DFT results

Cu at the Σ7 symmetric tilt grain boundary with [0001] tilt axis and (21-30) boundary plane in hcp Ru, one impurity atom per 0.61 nm²
functional: r2SCAN
remark: not checked against measurements; the host has moments that may be an artifact
surface segregation energy from a substitutional site in bulk Ru, solute left at its as-cleaved site (negative if bound): -1.36 eV

Si at the Ru(0001)/TiN(111) coincidence interface with N-terminated TiN, 1 solute per 1.01 nm², 16:13 surface unit cell match, twist angle 13.9°, TiN strain 0.3% and 0.3%
functional: r2SCAN
remark: not checked against measurements; an idealized interface, with no sites tried inside the TiN
ΔE_seg^s, bulk Ru substitutional site → TiN fracture surface (negative if segregation is favored): -1.13 eV

Ti-segregated Ru(0001)/wz-AlN(000-1) coincidence interface, N-terminated, 1 solute per 0.76 nm², 4:3 surface unit cell match, twist angle 30°, AlN strain 0.5% and 0.5%
functional: r2SCAN
remark: not checked against measurements; an idealized interface, with no sites tried inside the AlN
fracture-surface segregation energy of a solute in Ru, from a bulk substitutional site to the Ru fracture surface, negative if bound: -0.43 eV

copper segregated at the Ru(0001)∥Ta-terminated WC-type TaN(0001) coincidence interface, 1 solute per 1.01 nm², 16:13 surface unit cell match, twist angle 13.9°, TaN strain 2.2% and 2.2%
functional: r2SCAN
remark: not checked against measurements; an idealized interface, with no sites tried inside the TaN; the host has moments that may be an artifact; the conductor would break within itself first
fracture-surface segregation energy of a solute in Ru, from a bulk substitutional site to the Ru fracture surface, negative if bound: -0.84 eV

Ti at the coincidence interface of Ru(0001) with Si-terminated 3C-SiC(111), one solute atom per 0.76 nm², matched at 4:3 surface cells, rotated by 30°, SiC strained by 1.4% and 1.4%
functional: r2SCAN
remark: not checked against measurements; an idealized interface, with no sites tried inside the SiC; a lower, rearranged form on a fracture surface isn't counted
fracture-surface segregation energy of a solute in Ru, from a bulk substitutional site to the Ru fracture surface, negative if bound: -0.45 eV

Ti at the coincidence interface of Ru(0001) with bcc Ta(110), one solute atom per 0.76 nm², matched at 6:5 surface cells, rotated by 19.5°, Ta strained by 0.2% and -1.8%
functional: r2SCAN
remark: not checked against measurements; an idealized interface, with no sites tried inside the Ta; the conductor would break within itself first
fracture-surface segregation energy of a solute in Ru, from a bulk substitutional site to the Ru fracture surface, negative if bound: -0.47 eV

magnesium at the coincidence interface joining Ru(0001) to β-Si₃N₄(0001), 1 solute per 1.58 nm², 25:3 surface unit cell match, twist angle 30°, Si₃N₄ strain 2.6% and 2.6%
functional: r2SCAN
remark: not checked against measurements; an idealized interface, with no sites tried inside the Si3N4
fracture-surface segregation energy of a solute in Ru, from a bulk substitutional site to the Ru fracture surface, negative if bound: -1.89 eV

W at the coincidence interface of Ru(0001) with Ti(0001), one solute atom per 1.01 nm², matched at 16:13 surface cells, rotated by 13.9°, Ti strained by 2.2% and 2.2%
functional: r2SCAN
remark: not checked against measurements; an idealized interface, with no sites tried inside the Ti; the conductor would break within itself first
fracture-surface segregation energy of a solute in Ru, from a bulk substitutional site to the Ru fracture surface, negative if bound: -0.47 eV